DFT results

harmonic transition-state theory on rev-vdW-DF2 run on surface reaction cyclo[C(CH3)(NCH3)N(CH3)Si](a) → SiC(CH3)(NCH3)2(a) on the Ir(111) facet (remark: this method missed its lab check on barriers; only an estimate, as no saddle converged; further bonds break past the saddle) finished: log10 of the forward rate constant in s⁻¹ (200 °C) = -10.8, log10 of the forward rate constant in s⁻¹ (300 °C) = -6.6, log10 of the forward rate constant in s⁻¹ (400 °C) = -3.6
HISS run on diamond cubic silicon (No. 227), Cd interstitial defect, net spin 1 μB at charge +1 and 0 μB at charge 0, in a metastable form at charge +1 (remark: one charge is never the lowest (negative U); one vibration describes it poorly; such values missed their lab check) finished: Huang Rhys factor (charge +1, from the geometry of charge 0) = 27, effective phonon energy (charge +1, along the +1/0 configuration coordinate) = 10 meV, Huang Rhys factor (charge 0, from the geometry of charge +1) = 55, effective phonon energy (charge 0, along the +1/0 configuration coordinate) = 12 meV, emission width at 0 K (electron capture at charge +1) = 0.08 eV